{"formula": "interstitial H near the a-ZrO2/a-Al2O3 interface", "case": "3.3 Å into the amorphous ZrO2 from interface 1, bonded to 1 O at charge +1, bonded to 2 Zr at charge -1", "xc": "HSE", "remark": "one site in one model; this method missed its lab check", "effective electron correlation energy, U_eff, of the defect in charge state 0 [eV]": -3.87}